Computed values

reactant-side complex along the gas-phase abstraction path from IrCl(CO)3 + SiH3 to Ir(CO)3 + SiH3Cl, doublet by ωB97X-D3(BJ) => r_Ir–Cl (bond cleaved in the reaction) 2.34 Å, iridium-chlorine bond order from Mayer analysis for the bond that the reaction breaks 0.74, r(Si–Cl) for the bond made in the reaction 3.30 Å, Mayer bond order of the Si–Cl bond formed in the reaction 0.06
IrCl3 + SiH2Cl2 → Ir(SiHCl2)Cl2 + HCl (silylation, gas phase) by ωB97X-D3(BJ) => bond length r(Ir–Cl) (reactant 1, reacting bond) 2.18 Å, Mayer bond order of the reacting Ir-Cl bond in the first reactant 1.14, Hirshfeld atomic charge on iridium in reactant 1 0.28 e, d(H–Si) of the reacting bond in the second reactant 1.47 Å, H–Si Mayer bond order in the second reactant (reacting bond) 0.94